lone Co adatom on 3% biaxially compressed Ti(0001)
functional: DFT-PBEsol
remark: probably depends on the cell's size; the program warned about an electronic state; functionals disagree on its spin; the clean slab's structure differs between functionals
d_min(adatom–Ti) at the lowest-energy adsorption site: 2.26 Å
adsorption height at the most stable site, measured from the clean surface's topmost atom: 1.14 Å
magnitude of the adatom's Hirshfeld magnetic moment (spin only) at the lowest-energy site: 0.00 μ_B